Calculated properties

PBEsol ΔSCF on r2SCAN+rVV10 geometries predicts that a Si atom (in C4H12N2Si; bonded to 2 N, and to 2 Ru of the surface) of reacted SiH2(NMe2)2 (split into C4H13N2Si (on Ru) and H (on Ru)) on bare Ru(0001) (coverage 0.99 per nm²) (remark: its lab check passed, but had no case like this; other products may be lower) has a Si 2p3/2 core-electron binding energy (CEBE) from EF on a scale anchored to one measured line of 100.11 eV.
r2SCAN+rVV10 gives wurtzite AlN alloyed with Zn and Ti at 16.7% and 16.7% of the cation sites, respectively ((0001) layer biaxially strained by +1%, one Al32Zn8Ti8N48 quasirandom cell, no configurational averaging) an average Bader charge per Al atom of 2.50 e, an average Bader charge per Zn atom of 1.11 e, an average Bader charge per Ti atom of 2.04 e and an average Bader charge per N atom of -2.19 e.
rev-vdW-DF2 gives the process that consumes Mo(CO)6(g) and 3 O2(g) and evolves 6 CO2(g) per atom of solid molybdenum deposited (remark: this method missed its lab check, putting depositions too far uphill) a reaction energy (electronic) of -14.09 eV, a reaction free energy ΔG(T = 200 °C, pi = 1 bar for each gas) of -14.76 eV, a reaction free energy ΔG(T = 300 °C, pi = 1 bar for each gas) of -14.92 eV and a reaction free energy ΔG(T = 400 °C, pi = 1 bar for each gas) of -15.09 eV.
r2SCAN+rVV10 predicts that the etch step *Hf + *NH2 + HCl(g) + H2O(g) → *Hf-Cl + H2O(g) + NH3(g) (HCl turning NH2 into NH3, with H2O as the proton's relay) on aminated monoclinic HfO2(001) with bridging NH2 at 3.8 per nm² and bridging OH at 3.8 per nm² (1.06 nm² supercell) (remark: the surface is metastable, as it has a lower form) has a new Hf–Cl bond length in the product of 2.53 Å.
optB88-vdW//rev-vdW-DF2 predicts that CH3C(CH3)CH3(a) → CH3C(CH2)CH3(a) + H(a) on TiN(100)-N/Ti (remark: not checked against measurements) has a reaction energy relative to isolated adsorbed species, without coadsorbate interactions of 0.54 eV.
r2SCAN+rVV10 predicts that SiH2(NHtBu)2 adsorbed on bare monoclinic ZrO2(-111) (intact molecule, surface coverage 0.75 nm^-2) has an adsorbate net charge from Bader analysis of 0.21 e and a change in vacuum level on adsorption of -0.64 eV.
DFT (r2SCAN) predicts that an O atom (bonded to 2 Ga and 1 Zn at 1.83 to 1.93 Å) in InGaZnO4 in a low-density amorphous state at 5.53 g/cm³ (undefected host, quenched structure no. 3) (remark: such values missed their lab check; a learned potential made the glass) has a ¹⁷O NMR quadrupolar coupling parameter C_Q of 4.79 MHz and an EFG asymmetry parameter η of 0.66.
DFT (LDA) gives P42/nmc tetragonal ZrO2 containing 12.5% silicon on the metal sites (fully relaxed, single Zr28Si4O64 SQS) (remark: not checked against measurements; the tetragonal cell is distorted, and is tetragonal only on average) an orientationally averaged ε∞ of 5.27.
r2SCAN+rVV10 gives La-doped, O-deficient tetragonal Hf0.5Zr0.5O2 (P42/nmc) with La on 6.25% of cation sites and compensating vacancies on 1.56% of O sites (coherent with the (001) plane of the polar phase at -3% biaxial strain, in its own most stable orientation, one SQS supercell (Hf15Zr15La2O63)) (remark: the tetragonal cell is distorted, and is tetragonal only on average) an effective coordination number of O of 3.3 and a mean bond length around O of 2.129 Å.
transition-state theory on rev-vdW-DF2//r2SCAN+rVV10 (no better than guessing on published processes) gives the initial uptake of HfCl4 after the inhibitor 1,3-diisopropylimidazol-2-ylidene (100 Pa; a layer with a one-molecule gap in each cell wherever it stays) on pristine W(110) compared with an amorphous Si3N4 surface carrying 4.3 NH2 and 4.3 NH groups per nm² (at 10 Pa precursor) (remark: this method missed its lab check on sticking probabilities; first steps on ideal surfaces, not a film's selectivity; one patch of a glass that a learned potential made; the slab has a lower form; this approach missed its lab check on selectivity; uptake on Si3N4 may be too high; uptake on W(110) may be too high) a decadic logarithm of the uptake rate ratio r(W(110))/r(Si3N4) at 150 °C of 0.0, a decadic logarithm of the uptake rate ratio r(W(110))/r(Si3N4) at 250 °C of 0.0 and a decadic logarithm of the uptake rate ratio r(W(110))/r(Si3N4) at 350 °C of 0.0.
ωB97M-V//ωB97X-D3(BJ) gives dissociative electron attachment to gas-phase WBr3 yielding WBr2⁻ + Br (remark: not checked against measurements; a ground state's spin is unsure) a thermochemical threshold at 0 K of 1.72 eV.
ωB97M-V//ωB97X-D3(BJ) gives the gas-phase dissociation AlH(CF3)⁺ (rearranged) → AlH + CF3⁺ (remark: not checked against measurements) a dissociation energy D_0 of 4.68 eV.
ωB97M-V//r2SCAN+rVV10 predicts that the reaction O-H* + Ru(EtCp)(NC4H4) → O-Ru(EtCp)* + pyrrole (Ru(EtCp)(NC4H4) = (ethylcyclopentadienyl)(pyrrolyl)ruthenium) on amorphous Al2O3 surface with an OH density of 7.2 nm⁻² (surface cell area 1.11 nm²) (remark: r2SCAN+rVV10 missed its lab check on barriers; a lower path may exist; one patch of a glass that a learned potential made; the slab has a lower form) has an activation energy Ea referenced to the adsorbed state of 2.05 eV and an apparent activation energy relative to the separated reactants of -0.04 eV.
DFT (r2SCAN) gives monoclinic (P21/c) ZrO2 where Sc occupies 3.12% of the cation sites and Cl occupies 1.56% of the anion sites (fully relaxed, single Zr31ScO63Cl SQS) (remark: not checked against measurements) a shortest edge length of the pseudo-cubic unit cell of 5.154 Å, an intermediate pseudocubic lattice constant of 5.257 Å and a longest pseudocubic lattice parameter of 5.300 Å.
PBE0-D3(BJ)/SMD//B3LYP-D4 with no outer waters gives the aqueous equilibrium [Ni(H2O)6]²⁺ + C2H4N4 ⇌ [Ni(C2H4N4)(H2O)5]²⁺ + H2O (ligand, in any protonation state: 3-amino-1,2,4-triazole) (remark: the same calculation in ωB97M-V/SMD missed its lab check; the method's mean absolute error on like measurements is 8.8 log units) a log₁₀ K_bind (25 °C) of 4.3.
scalar-relativistic LDA gives an isolated pair of neutral Ne and Bi atoms (lowest electronic state found, relative to the separate atoms) (remark: not checked against measurements; lacks spin-orbit coupling, which matters here) an interaction energy at a separation of 0.9 Å of 170.1 eV, an interaction energy at a separation of 1 Å of 108.9 eV, an interaction energy at a separation of 1.1 Å of 69.22 eV, an interaction energy at a separation of 1.2 Å of 44.20 eV, an interaction energy at a separation of 1.3 Å of 28.47 eV and an interaction energy at a separation of 1.4 Å of 18.54 eV.
DFT (PBEsol) predicts that the band of the bend of OH bonded to Si (mixed with the Si-O stretch of OH bonded to Si; motion of the slab's own bonds; the higher in wavenumber of 2 such; one mode per cell) at the reacting site before the step O-H* + SiH2I2 → O-SiH2I* + HI on amorphous SiO2 with 4.1 OH per nm² (1.5 nm² cell) (remark: such values missed their lab check in r2SCAN+rVV10; one small patch, and a learned potential made the glass; less sure, as it couples to atoms that were held) has an ω_harm of 852 cm⁻¹.
r2SCAN ΔSCF on r2SCAN+rVV10 geometries gives a C atom (bonded to 3 H and N; one of 3 alike) of intact adsorbed NMe3 on bare CoSi2(111) slab whose topmost trilayer is Si–Co–Si (adsorption density 0.91 nm⁻²) (remark: not checked against measurements) a core-level C 1s binding-energy shift (relative to C bonded to 3 H and N in gaseous NMe3, after adding the adsorbate-free surface's work function) of -0.19 eV, an initial-state part of the C 1s shift (relative to C bonded to 3 H and N in gaseous NMe3, after adding the adsorbate-free surface's work function) of 2.03 eV and a final-state (screening) part of the C 1s shift (relative to C bonded to 3 H and N in gaseous NMe3, after adding the adsorbate-free surface's work function) of -2.22 eV.
DFT (PBEsol) predicts that phosphorus in an interstitial position (P_i) in cubic boron nitride (charge state +3) (remark: from a small supercell, whose images affect the defect strongly) has a P–N interatomic distance (3 closest N neighbours) of 1.68 Å, a force constant k of the P–N stretch (3 nearest N atoms) of 20.1 eV/Å², a separation between phosphorus and its 4th closest neighboring nitrogen atom of 1.79 Å, a P–N stretching force constant for the 4th nearest N atom of 6.7 eV/Å², a dNN(P–B) of 1.92 Å and a radial force constant of the shortest P–B pair of 10.8 eV/Å².
DFT (r2SCAN) gives an O atom (bonded to 1 In and 2 Ga; to 2 In and 2 Ga without the defect; 1.86 Å from the defect) at interstitial H (charge +1; as a hydroxyl; nearest metals Zn at 2.4 Å, Ga at 2.5 Å, In at 2.6 Å, In at 2.9 Å and Ga at 3.0 Å) in amorphous In-Ga-Zn oxide (In:Ga:Zn = 3:2:1) (remark: such values missed their lab check; a learned potential made the glass) a ¹⁷O NMR quadrupolar coupling parameter C_Q of 2.31 MHz and an EFG asymmetry parameter η of 0.18.
r2SCAN+rVV10 gives a pseudomorphic Os film on V(100) a pseudomorphic biaxial strain against a bcc (100) layer at unchanged atomic volume (positive if stretched) of -1.8 %.
harmonic transition-state theory on RPBE//rev-vdW-DF2 predicts that the reaction SiI4* → SiI3* + I* on Ni/Si-terminated NiSi(111) (remark: the saddle is mainly another motion than the bond's breaking; the reactant is unbound in this method, so this means little) has a decadic logarithm of the forward rate coefficient in s⁻¹ at 200 °C of 11.8, a decadic logarithm of the forward rate coefficient in s⁻¹ at 300 °C of 12.0 and a decadic logarithm of the forward rate coefficient in s⁻¹ at 400 °C of 12.1.
PBEsol ΔSCF on r2SCAN geometries predicts that a substitutional antimony impurity (Sb_C) in carbon (space group #227) (charge +1, atom: C with 3 C at 1.51 Å and 1 Sb at 1.87 Å, 1.9 Å from the defect) (remark: such values missed their lab check) has a C 1s core-level shift (CLS) referenced to the ideal bulk crystal of 0.25 eV.
optB88-vdW//rev-vdW-DF2 gives the reaction MoO(NH2)Cl4* → MoOCl4* + NH2* on Mo/N-terminated β-Mo2N(001) (remark: the same calculation in rev-vdW-DF2 missed its lab check; the barrier may be too low, as DFT didn't follow the whole path) an energy barrier for the surface reaction from the adsorbed initial state of 0.40 eV.
transition-state theory on rev-vdW-DF2//r2SCAN+rVV10 predicts that the reaction Hf(NMe2)4 → C8H23HfN4* + H* (by C-H scission; Hf(NMe2)4 = tetrakis(dimethylamido)hafnium) at a full inhibitor layer of isopropanol (bound by iPrOH → C3H7O* + ½ H2; 4.0 per nm²) on clean W(110) (1.48 nm² surface unit cell, gas-phase pressure of 10 Pa) (remark: not checked against measurements; other bonds change too; with estimated vibrations) has a log kb (base 10, backward reaction, s⁻¹) at 250 °C of 0.8.
ωB97M-V//ωB97X-D3(BJ) predicts that the gas-phase dissociation InMe2(OMe)⁻ → InMe(OMe)⁻ + CH3 (remark: not checked against measurements) has a dissociation energy D_0 of 1.43 eV.
LAK on r2SCAN geometries predicts that an In atom (bonded to 5 O; 3.85 Å from the defect) at an O vacancy (charge 0; the missing O was bonded to 1 In and 3 Zn; nearest metals In at 1.2 Å, Zn at 2.0 Å, Zn at 2.4 Å, Zn at 2.8 Å and Zn at 3.3 Å) in a-In–Ga–Zn–O with cation ratio In:Ga:Zn = 3:1:1 (remark: such values missed their lab check, which had only other elements; a learned potential made the glass) has a QCC C_Q for In-115 of -100 MHz.
r2SCAN+rVV10//rev-vdW-DF2 gives hP12-WB2 (space group P63/mmc) (remark: not checked against measurements) a harmonic formation free energy at 200 °C of -0.349 eV/atom, a harmonic formation free energy at 300 °C of -0.350 eV/atom and a harmonic formation free energy at 400 °C of -0.351 eV/atom.
CCSD(T)//ωB97X-D3(BJ) gives the gas-phase ligand-exchange reaction Pt(CH3)2(CO)2 + AlCl3 → Pt(CH3)Cl(CO)2 + Al(CH3)Cl2 (remark: not checked against measurements) a ΔrH(298 K) of 44.1 kJ mol⁻¹.
rev-vdW-DF2 gives the Langmuir–Hinshelwood step Al(CH3)3Cl* + Rh(PF3)2* → Rh(CH3)(PF3)2* + Al(CH3)2Cl* on Rh(111) (remark: this method puts whole depositions too far uphill; a pose with a barely broken bond is lower) a reaction energy relative to isolated adsorbed species, without coadsorbate interactions of -1.22 eV.
r2SCAN+rVV10 gives one HF molecule in amorphous hydrogenated silicon carbide (a-SiC:H) containing 42 at.% hydrogen (Si40C44H60 model) (at one cell's bottleneck, in a ring of 12 Si and 12 C atoms, centred 1.52 Å from the nearest atom of the undisturbed glass, closest contact H to H 1.15 Å, at the transition state) (remark: the glass is a bond-switching model) an ω_harm of the guest (highest mode, fixed host) of 3010 cm⁻¹, a 2nd highest harmonic frequency from the guest-only partial Hessian of 770 cm⁻¹, a rigid-host harmonic frequency ω of guest mode 3 (in descending order of frequency) of 640 cm⁻¹, a 4th highest harmonic frequency of the guest (host atoms fixed) of 390 cm⁻¹ and a 5th highest harmonic frequency of the guest (host atoms fixed) of 230 cm⁻¹.
RPBE + transition-state theory with a kT/h prefactor predicts that a Si dangling bond back-bonded to three Si atoms near the interface of a Si(001)/SiO2/HfO2 stack (0.6 Å into the Si from interface 4, the lower (001) face of Si against SiO2, total charge 0, reaction: Si-H + H2O → Si-OH + H2) (remark: one path at one site in one model; an end point may not be fully relaxed; the products have a lower arrangement; not checked against measurements) has a log10(k_reverse [s⁻¹]) at 125 °C, incl. ZPE of -6.7 and a log10(k_reverse [s⁻¹]) at 400 °C, incl. ZPE of 1.6.